Computed values

With GGA-PBEsol, we obtain for the band of the bend of OH bonded to Al and In (the higher in wavenumber of 2 such; one mode per cell) at the reacting site before the step O-H* + O-AlCl2* → (O)2AlCl* + HCl (earlier: AlCl3 monomer binds at O-H and loses Cl as HCl) on amorphous InGaZnO4 with 6.9 OH/nm² (computational cell 1.2 nm² in area) (remark: such values missed their lab check in r2SCAN+rVV10; one small patch, and a learned potential made the glass; other bonds also changed, which the equation doesn't show) a harmonic vibrational frequency of 1222 cm⁻¹. With r²SCAN, we obtain for a Ga atom (bonded to 4 O; 3.35 Å from the defect) at an O vacancy with one H 2.0 Å away (charge -1; as H on metal; the missing O was bonded to 1 In and 2 Ga; the metals nearest to the vacant site are Ga at 1.5 Å, In at 1.6 Å, Ga at 2.3 Å, Ga at 3.3 Å and Zn at 3.6 Å) in amorphous In-Ga-Zn oxide (In:Ga:Zn = 1:4:1) (remark: such values missed their lab check; a learned potential made the glass; metals trap two of the electrons, and in HSE06 such forms are almost never as stable as charge +1; the sign means little, as η is near 1) a ⁷¹Ga quadrupolar coupling constant C_Q of 14.3 MHz and a η (EFG) of 0.91. With TASK on r2SCAN geometries, we obtain for In2O3 (Ia-3) doped with chlorine to 4.8×10²⁰ cm⁻³ (1.04% of the oxygen sites) (neutral dopants on a regular lattice, r2SCAN cell of the dopant-free crystal, SOC off) (remark: not checked against measurements) an E_F − E_C (undoped host with the same number of electrons in jellium) of 0.761 eV. With r2SCAN on HSE06 geometries, we obtain for Ca on Al's site next to Ge on Al's site in α-Al2O3 (R-3c) (charge -1, spin 1/2, about C3 symmetry, nucleus: Al with 6 O at 1.85 to 2.00 Å, 3.54 Å from the atom with the most spin, mean of 3 alike) (remark: this charge is never the stable one; the isotropic part lacks core polarization) a ²⁷Al isotropic hyperfine coupling constant of 3.82 MHz and a ²⁷Al dipolar hyperfine coupling b (A_∥ = a_iso + 2b) of 0.69 MHz. With r²SCAN, we obtain for polar o-ZrO2 co-doped on the cation sublattice with Sr (6.25%) and Ta (12.5%) (0 GPa, Zr26Ta4Sr2O64 quasirandom supercell, single configuration, single domain, 1-axis on the long axis, 3-axis on the polarization vector as defined from cubic fluorite) (remark: not checked against measurements) an elastic modulus C44 of 75 GPa, an elastic modulus C55 of 61 GPa and an elastic modulus C66 of 98 GPa. Calculations on the reaction CH3C(O)2CHC(O)O* → CH3C(O)2CHCO* + O* on Rh(100) with optB88-vdW//rev-vdW-DF2 (remark: not checked against measurements) yield an energy of reaction with all species adsorbed separately of -0.11 eV. Calculations on Ir in place of one Rh atom 0.8 Å below the Si-terminated MnP-type RhSi(011) surface (axes b < a < c) with rev-vdW-DF2 (remark: this method missed its lab check on pure metals) yield a substitution energy of Ir for Rh relative to bulk Ir and bulk Rh of 0.29 eV and a segregation energy ΔE_seg referenced to a like site 3.3 Å beneath the surface (negative values favour this site) of 0.02 eV. Calculations on Er-substituted BaZrO3 perovskite (2 Er replacing Zr, 1 O vacancy, 8-f.u. cell) (minimum-energy configuration among those tried, full stress relaxation, space group 25, pseudocubic axes a ≤ b ≤ c) with GGA-PBEsol (remark: not checked against measurements; includes local shifts around the defects) yield a polar displacement parallel to a averaged over zirconium sites of 0.000 angstrom, a mean polar off-centring of zirconium along the b axis of 0.025 angstrom and an average c-axis polar displacement of zirconium atoms of 0.000 angstrom. Calculations on a single Sn adatom at a close-packed step of V(110) with transition-state theory on PBEsol (remark: the same calculation in r2SCAN+rVV10 missed its lab check on barriers) yield a single-path rate of terrace migration by hopping at 25 °C of 4.3e+10 s⁻¹. Calculations on a C atom (in C2H5O; bonded to 3 H and C) of reacted Si(OEt)4 (split into C6H15O3Si (on Hf and O) and C2H5O (on Hf)) on clean m-HfO2(001) (θ = 0.95 nm⁻²) with r2SCAN on r2SCAN+rVV10 geometries (remark: the surface is metastable, as it has a lower form; other products may be lower) yield a Bader effective charge of carbon in the ground state of -0.04 e, a C Bader charge (core-hole state, incl. hole charge) of -1.14 e and a number of electrons gained by the adsorbate on core-hole formation from Bader analysis, which overestimates the charge transfer of 0.15. With r2SCAN on HSE06 geometries, we obtain for a complex of a vacant C site and a P atom occupying a Si lattice site (Va_C–P_Si) in β-SiC (3C polytype, charge 0, spin 1/2, about Cs symmetry, nucleus: C with 4 Si at 1.87 to 1.88 Å, 1.87 Å from the atom with the most spin) (remark: in a test radical the isotropic part was over 25% off the all-electron value) an isotropic ¹³C hyperfine coupling constant of 43.6 MHz and a b(¹³C) (where A∥ = a + 2b) of 3.13 MHz. Calculations on a complex of a Sb atom occupying a Sn lattice site and an In atom occupying a Sn lattice site (Sb_Sn–In_Sn) in cassiterite (SnO2) (most stable configuration of each charge state) with HSE (remark: the supercell may bias an open shell's anisotropy; not checked against measurements) yield an algebraically smallest eigenvalue of P_ij, the elastic dipole tensor, in the +1 charge state with E_F at the valence-band edge (positive if the crystal expands) of -2.3 eV, an intermediate principal component of the defect elastic dipole in charge state +1, Fermi energy at the valence-band maximum, positive for a defect that expands the host of 4.1 eV and a largest eigenvalue of the defect force-dipole tensor at charge +1, with the Fermi level at the valence band edge (positive when the defect expands the lattice) of 8.0 eV.